Calculated properties

| Crystal | Case | Method | Remark | Result |
|---|---|---|---|---|
| single Ru adatom on free-standing pristine monolayer 1H-WSe$_2$ under 4% biaxial tensile strain | most stable binding configuration | r²SCAN+rVV10 | - | absolute out-of-plane displacement from the sheet mid-plane 1.25 Å; QTAIM charge of Ru -0.05 e; Hirshfeld magnetic moment of Ru 0.00 μB; total magnetic moment 0 μB; shortest Ru-W distance 2.19 Å; shortest Ru-Se distance 2.38 Å |
| one Cd atom on a freestanding ML h-BN membrane with a tetra-vacancy (N site and its three nearest-neighbour sites empty) | at the site where it adsorbs | r²SCAN+rVV10 | this method missed its lab check | absolute out-of-plane displacement from the sheet mid-plane 0.02 Å |
| In adatom on a free-standing 1T-PtSe$_2$ monolayer with a nearest-neighbour Se divacancy across the layer, one vacancy in the top and one in the bottom face | most stable binding configuration | r²SCAN+rVV10 | - | absolute out-of-plane displacement from the sheet mid-plane 1.30 Å; QTAIM charge of In 0.83 e; Hirshfeld magnetic moment of In 0.10 μB; total magnetic moment 1 μB; shortest In-Pt distance 2.56 Å |
| one Ne atom on unsupported pristine monolayer MoS$_2$ in the 1H phase | at the equilibrium physisorption geometry | r²SCAN+rVV10 | - | distance from the centre plane of the sheet 4.49 Å; QTAIM charge of Ne -0.01 e; d$_{min}$(guest Ne–sheet S) 3.45 Å; max. atomic displacement (sheet) 0.00 Å; total spin magnetic moment 0.00 μB |
| isolated Cs atom on suspended single-layer h-BN containing a hexavacancy whose 6 edge atoms are each passivated by one H | at the site where it adsorbs | r²SCAN+rVV10 | this method missed its lab check | absolute out-of-plane displacement from the sheet mid-plane 3.22 Å |
| Ir adatom on a free-standing 1T-SnS$_2$ monolayer with a nearest-neighbour S divacancy across the layer, one vacancy in the top and one in the bottom face | transition state for permeation through the layer | r²SCAN+rVV10 | - | absolute out-of-plane displacement from the sheet mid-plane 1.40 Å; QTAIM charge of Ir -0.63 e; Hirshfeld magnetic moment of Ir 0.27 μB; total magnetic moment 1 μB; shortest Ir-Sn distance 2.50 Å; structural deformation energy of the sheet 0.99 eV |
| one Re atom on free-standing graphene with a divacancy whose 4 rim atoms each carry one H | where it lands | r²SCAN+rVV10 | this method missed its lab check | absolute out-of-plane displacement from the sheet mid-plane 1.59 Å |
| one Cd atom on free-standing nanoporous graphene with a H-terminated one-ring pore (6 C atoms removed, 6 rim atoms each bonded to one H) | at the site where it adsorbs | r²SCAN+rVV10 | this method missed its lab check | absolute out-of-plane displacement from the sheet mid-plane 2.61 Å |
| one manganese atom on an unsupported, defect-free monolayer of 1T-ZrS$_2$ | transition state for permeation through the layer | r²SCAN+rVV10 | - | absolute out-of-plane displacement from the sheet mid-plane 0.00 Å; QTAIM charge of Mn 0.78 e; Hirshfeld magnetic moment of Mn 3.58 μB; total magnetic moment 3 μB; shortest Mn-S distance 2.31 Å; shortest Mn-Zr distance 2.60 Å |
| isolated Mo atom on unsupported graphene with a divacancy whose rim has 4 C sites occupied by N | at the site where it adsorbs | r²SCAN+rVV10 | this method missed its lab check | absolute out-of-plane displacement from the sheet mid-plane 0.70 Å |
| isolated potassium atom on a free-standing hexagonal BN monolayer with a divacancy | transition state for permeation through the layer | r²SCAN+rVV10 | - | absolute out-of-plane displacement from the sheet mid-plane 0.00 Å; QTAIM charge of K 0.75 e; Hirshfeld magnetic moment of K 0.07 μB; total magnetic moment 1 μB; shortest K-N distance 2.18 Å; shortest K-B distance 2.52 Å |
| one Mg atom on free-standing pristine monolayer 1H-TaS2 | where it lands | rev-vdW-DF2 | the same calculation in r2SCAN+rVV10 missed its lab check | absolute out-of-plane displacement from the sheet mid-plane 2.84 Å |
| Cu adatom on free-standing bicrystalline graphene with a pentagon-heptagon tilt boundary, θ = 21.8° | transition state for permeation through the layer | r²SCAN+rVV10 | - | absolute out-of-plane displacement from the sheet mid-plane 0.17 Å; QTAIM charge of Cu 0.76 e; Hirshfeld magnetic moment of Cu 0.00 μB; total magnetic moment 0 μB; shortest Cu-C distance 1.68 Å; structural deformation energy of the sheet 6.01 eV |
| one Cs atom on free-standing pristine monolayer 1T-ZrS2 | at the transition state for passing through | r²SCAN+rVV10 | - | absolute out-of-plane displacement from the sheet mid-plane 0.34 Å; QTAIM charge of Cs 0.72 e; Hirshfeld magnetic moment of Cs 0.03 μB; total magnetic moment 1 μB; shortest Cs-S distance 2.98 Å; shortest Cs-Zr distance 3.07 Å |
| one Rh atom on free-standing monolayer 1H-MoS2 with one Mo vacancy | at its deepest site | r²SCAN+rVV10 | - | absolute out-of-plane displacement from the sheet mid-plane 0.24 Å; QTAIM charge of Rh 0.39 e; Hirshfeld magnetic moment of Rh 0.12 μB; total magnetic moment 1 μB; shortest Rh-S distance 2.28 Å; shortest Rh-Mo distance 2.85 Å |
| one aluminum atom on an unsupported, defect-free monolayer of 1H-WSe$_2$ | transition state for permeation through the layer | r²SCAN+rVV10 | - | absolute out-of-plane displacement from the sheet mid-plane 0.81 Å; QTAIM charge of Al 2.14 e; Hirshfeld magnetic moment of Al 0.08 μB; total magnetic moment 1 μB; shortest Al-Se distance 2.24 Å; shortest Al-W distance 2.46 Å |